{"compound": "surface-bound Ta(CH3)3Cl on aluminum-terminated Al3Ta(110)", "method": "rev-vdW-DF2", "shortest Ta(adsorbate)–Ta(surface) bond length [Å]": 2.66, "d_min(Ta–Al), adsorbate Ta to surface Al [Å]": 2.77, "d_min(C–Al), adsorbate C to surface Al [Å]": 2.18, "d_min(Cl–Al), adsorbate Cl to surface Al [Å]": 2.46, "d_max(Ta-C) within the adsorbate [Å]": 2.40, "r(Ta–Cl) within the adsorbate [Å]": 2.52}